Calculated properties

compound	case	theory	remark	contribution of the assigned motion to the band [%]
hydroxylated monoclinic HfO2(-111), with 2.3 terminal OH and 2.3 bridging OH per nm²	band of the bend of OH bonded to two Hf (the 6th highest in wavenumber of 7 such; 2 modes per cell) at the reacting site before the step O-H* + O-Hf(OH)3* → (O)2Hf(OH)2* + H2O (earlier: HfCl4 binds at O-H and loses Cl as HCl, then H2O replaces the grafted group's Cl with OH, releasing HCl (three times)), 1.3 nm² cell	r2SCAN+rVV10	-	34
α-cristobalite SiO2(101) with 4.9 single silanols per nm²	band of the rock of CH3 bonded to N (mixed with the antisymmetric deformation of CH3 bonded to N; the highest in wavenumber of 3 such; 3 modes per cell) at the reacting site after the step O-H* + HfCp(NMe2)3 → O-Hf(NMe2)3* + CpH, 1.6 nm² cell	r2SCAN+rVV10	the product may have lower forms	67